Computed values

the transition state for diffusion of O into the Cu(100) surface, 1.7 O atoms/nm², between its most stable site on the surface and that up to 2.15 Å deep
functional: rev-vdW-DF2
perpendicular height of oxygen measured from the outermost atoms of the clean surface: -1.38 Å
closest oxygen–copper contact distance: 1.96 Å
partial charge on O from Bader analysis: -1.05 e

Ru(10-10) slab with a single O-for-Ru substitution at 3.0 Å depth, O relaxes off the site
functional: rev-vdW-DF2
perpendicular height of oxygen measured from the outermost atoms of the clean surface: -3.03 Å
O off-centering distance: 1.00 Å
closest oxygen–ruthenium contact distance: 1.97 Å
partial charge on O from Bader analysis: -0.82 e
max. host atom displacement: 0.07 Å

O in place of one Si atom 0.4 Å below the Si-terminated TaSi2(10-12) surface, O relaxes off the site
functional: rev-vdW-DF2
perpendicular height of oxygen measured from the outermost atoms of the clean surface: -0.15 Å
O off-centering distance: 1.58 Å
closest oxygen–tantalum contact distance: 1.94 Å
partial charge on O from Bader analysis: -1.06 e
max. host atom displacement: 0.16 Å

Al/Ir-terminated IrAl(110) with O at the transition state for inward diffusion, the most weakly bound atom of an adsorbed layer of 9.8 O atoms/nm² (5 per cell), with the others left on the surface, between its most stable site up to 2.15 Å deep and that 2.15 to 4.3 Å deep
functional: rev-vdW-DF2
remark: the saddle leads to a state with a displaced host atom
perpendicular height of oxygen measured from the outermost atoms of the clean surface: -2.12 Å
closest oxygen–aluminum contact distance: 1.78 Å
closest oxygen–iridium contact distance: 1.96 Å
minimum separation between this O and the remaining O adatoms: 3.44 Å
partial charge on O from Bader analysis: -1.31 e

activated complex for oxygen diffusion into the silicon-terminated (111) face of CoSi2, 2.0 O atoms/nm², between its most stable site on the surface and that up to 2.58 Å deep
functional: rev-vdW-DF2
perpendicular height of oxygen measured from the outermost atoms of the clean surface: -1.32 Å
closest oxygen–silicon contact distance: 1.73 Å
closest oxygen–cobalt contact distance: 1.93 Å
partial charge on O from Bader analysis: -1.61 e

one O-for-Si substitution 3.1 Å deep in C54-type TiSi2(111) with Si termination, axes a < b < c, O relaxes off the site
functional: rev-vdW-DF2
remark: the clean surface is partly reconstructed
perpendicular height of oxygen measured from the outermost atoms of the clean surface: -1.80 Å
O off-centering distance: 1.35 Å
closest oxygen–silicon contact distance: 1.83 Å
closest oxygen–titanium contact distance: 1.93 Å
partial charge on O from Bader analysis: -1.41 e
max. host atom displacement: 0.50 Å